## NbTaAl10 (P312)
LDA+SOC results
D(E) averaged from about 0.4 eV below to about 0.4 eV above EF: 0.549 states/eV per atom

## monoclinic Br1 Se2 (C2/m), same cell size and shape as Se2Cl
r2SCAN+D3(BJ) results
lowest q = 0 optical phonon frequency ν_opt (minus sign if imaginary): 31.14 1/cm

## rhombohedral Hg5 S1 Se3 Te1 (R3m)
PBEsol results
remark: doubtful; metallic, and in good metals electrons carry most of the heat; the lattice part leaves out scattering by electrons, so may be too high
phonon thermal conductivity along the c-axis at 300 K: 0.557 W/mK

## cubic La1 S4 Sc3 (Pm-3m), biaxially strained by +0.75% in the (001) plane
PBEsol results
remark: without LO-TO splitting
ω_max(Γ): 389 1/cm

## fluorite-type PtSn2
optB88-vdW results
lowest q = 0 optical phonon frequency ν_opt (minus sign if imaginary): 113.0 1/cm

## rhombohedral Al4 Co1 Pt3 (R3)
TM results
D(E) averaged from about 0.4 eV below to about 0.4 eV above EF: 0.537 states/eV per atom

## orthorhombic Al3 Ga1 P4 (Amm2)
HSE06 results
calculated band gap: 2.01 eV

## orthorhombic Mg2 O1 S1 (Cmmm), shear strain of +1.8% between the [010] and [100] directions
PBEsol results
elastic strain energy: 0.206 meV atom⁻¹
τ_shear: 0.211 GPa

## trigonal Al2 As1 Ga2 N3 (P3m1), pressurized to 5 GPa
HSE06 results
remark: without LO-TO splitting
ω_max(Γ): 737 1/cm

## LuSc2InN4 (P4/mmm)
r2SCAN results
ΔHf: -1.57 eV atom⁻¹

## orthorhombic As3 Ga1 In4 N2 (Imm2)
PET-OMat-S (machine-learned potential) results
volume: 22.1 Å³/atom

## NaBiSe2 (R-3m)
HSE06 results
calculated band gap: 1.69 eV